## GeSiO4 in P-421m, (001) surface, 16.8 Å film
LDA results
E_vac − E_VBM: 6.62 eV

## MgAgZn2 in I4/mmm, Ga replacing Zn, 1 out of 16
SOGGA results
DOS near EF (about ±0.4 eV): 0.278 states/eV per atom

## Pd9ZnBi2 in P4/mmm
r²SCAN results
DOS near EF (about ±0.4 eV): 0.469 states/eV per atom

## Y2CrCo2Al in C2/m
r²SCAN results
total magnetic moment per atom: 0.74 μ_B/atom

## Hf2Sn2S5Te3 in Cm, neutral Te vacancy (4-fold site), 36-atom cell
r²SCAN results
average outward displacement of the defect's nearest neighbors: 0.077 angstrom
largest host-atom relaxation distance: 0.316 angstrom

## WMo3Se6Te2 in P-6m2, P substituting for Te, 1 in 6
HSE06+D3(BJ) results
computed HOMO-LUMO gap: 0.000 eV

## CoCu5Al in I4mm
r²SCAN results
heat of formation: 0.01 eV atom⁻¹

## ordered In0.2Al0.8As0.2Sb0.8 in R3m, (11-20) face, 6.5 Å thin film
GGA-PBEsol results
CBM depth below vacuum: 4.89 eV